At the EAM (force field) level, Fe3Ni2 [P4/mmm] (-0.75% biaxial strain in the (100) plane) shows an E(ε) − E(0) of 1.116 meV per atom and an average in-plane normal stress (+ tensile, − compressive) of -2.096 GPa.
At the PBE+D3(BJ) level, Ba2LaNbO6 [C2/m] shows an E_form of -3.09 eV/atom.
At the GGA-PBE level, full-Heusler NbFe2Al (+0.75% biaxial strain in the (001) plane) shows an E(ε) − E(0) of 1.690 meV per atom and an average in-plane normal stress (+ tensile, − compressive) of 3.151 GPa.
At the PBEsol0 level, ordered In0.5Ga0.5S [Pmn21] (on the lattice of InGaSe2) shows a calculated lowest direct band-gap energy E_dir of 2.909 eV.
At the PET-OMat-S (machine-learned potential) level, Fe2Co7Pd [P3m1] shows a frequency of the lowest Γ-point optical mode (negative values denote imaginary frequencies) of 29.80 1/cm.
At the DFT-LDA level, VSSe [P-3m1] shows a magnetization M of 0.19 μB per atom.
At the optB86b-vdW level, a nanosheet of Sn3PbO4 (+0.8% uniaxial strain in its plane, at right angles to a shortest lattice vector) (remark: doubtful) shows an ionization energy of 5.55 eV.
According to SevenNet-l3i5 (machine-learned potential), TaMo2N3 [P-3m1] (remark: without LO-TO splitting) has a highest phonon wavenumber at q = 0 (without LO–TO splitting) of 541 1/cm.